* ordered Ga0.5Al0.5N in R3m, No. 160, +0.75% uniaxial strain along [11-20]: PBEsol cell parameter a 3.138 Å, c 15.35 Å, density ρ 4.723 g/cc, mean nearest-neighbor separation 1.906 Å, shortest center-to-vertex distance in the Ga coordination polyhedron 1.936 Å, distance from Ga to its farthest first-shell neighbor 1.957 Å
* GdAgAl in P21/m, No. 11: PBE+U cell parameter a 7.347 Å, cell length b 4.631 Å, c 7.840 Å, conventional unit-cell parameter β 90.10 degrees